Task: estimate the r2SCAN + spin-orbit coupling result for Ni₆RuPt₅ in Immm, orthorhombic.
Answer: magnetic anisotropy constant 7.15 MJ/m³, magnetic anisotropy energy 1.0 meV per magnetic atom, magnetic anisotropy field 27 T, magnetic hardness parameter 4.45 and bound on the energy product 90 kJ/m³

Task: estimate the r2SCAN+rVV10 with HSE06 band edges result for Pm-3m SrTiO3(100) on P4/nmm BiOF(001) (remark: this method missed its lab check).
Answer: conduction offset (film less substrate) 0.20 eV

Task: estimate the HSE06 + spin-orbit coupling result for In0.1875Al0.8125N/In0.0625Al0.1875Ga0.75N on GaN(0001) (remark: this method failed a lab check: barrier for holes).
Answer: hole barrier from the first layer into the second -0.308 eV

Task: estimate the r2SCAN + spin-orbit coupling result for Sc₂MnPd in P4/mmm, tetragonal.
Answer: orbital moments (spins along c, Mn) 0.014 μB and orbital moments (spins along a, Mn) 0.012 μB

Q: What does r2SCAN + spin-orbit coupling give for C₁₄H₈Mn₂MoN₁₂ in P1̄, triclinic?
A: The magnetic anisotropy constant is 0.030 MJ/m³ and the magnetic anisotropy energy is 0.044 meV per magnetic atom.

Q: What does r2SCAN+rVV10 give for PuNI in P4/nmm, tetragonal?
A: The field gradient Vzz (N) is -0.65 ×10²¹ V/m², the field gradient's asymmetry (N) is 0.54, the quadrupole coupling size (N) is 0.322 MHz, the highest NQR line (N) is 0.285 MHz, the field gradient Vzz (I) is -1.20 ×10²¹ V/m² and the field gradient's asymmetry (I) is 0.19.

Q: What does r2SCAN give for SrAu₂Al₅ in Immm, orthorhombic?
A: The field gradient Vzz (Au) is -2.03 ×10²¹ V/m² and the field gradient's asymmetry (Au) is 0.95.

Q: What does DD-RSH-CAM give for Mg on Ga's site in monoclinic GaAlO3 in C2/m (remark: further charges may be stable)?
A: The transition level above valence band (+1/0) is 1.77 eV and the transition level below conduction band (+1/0) is 5.24 eV.

Task: estimate the r2SCAN with HSE06 band edges result for the Eu_Ca defect in diopside-type CaMgGe₂O₆ (in the growth that favours it most).
Answer: formation energy with Fermi level in mid gap -0.43 eV

Task: estimate the r2SCAN + spin-orbit coupling result for CrRh2Ir in P4/mmm.
Answer: magnetic anisotropy constant -2.01 MJ/m³ and magnetic anisotropy energy -0.69 meV per magnetic atom

Q: What does r2SCAN give for Mg₂Co₁₂P₇ in P6̄, hexagonal?
A: The spin wave stiffness is 430 meV Å² and the exchange stiffness is 3.0 pJ/m.

Q: What does r2SCAN give for the Mössbauer signal from 197Au nuclei in Pt₂Cu₂Au in Cmmm, orthorhombic?
A: The quadrupole splitting (Au) is 0.92 mm/s, the field gradient Vzz (Au) is 8.48 ×10²¹ V/m² and the field gradient's asymmetry (Au) is 0.34.

Task: estimate the r2SCAN + spin-orbit coupling result for BiFeSc₂O₆ in R3, rhombohedral.
Answer: orbital moments (spins along [0.25 1 −0.18], Fe) 0.017 μB and orbital moments (spins along [1 −0.28 −0.40], Fe) 0.017 μB

Q: What does r2SCAN + spin-orbit coupling give for KCrVCl₆ in P3̄1c, trigonal?
A: The orbital moments (spins along c, Cr) is -0.016 μB and the orbital moments (spins along [1 −1 0], Cr) is -0.017 μB.

Task: estimate the r2SCAN with HSE06 band edges result for the W_Ta defect in wolframite-type gallium tantalate in P2/c, monoclinic.
Answer: emission width at 300 K (hole capture at charge 0) 0.68 eV

Task: estimate the r2SCAN with HSE06 band edges result for interstitial B in PKU-5 (Al4B6O15) (remark: further charges may be stable).
Answer: unpaired electrons (charge -2) 1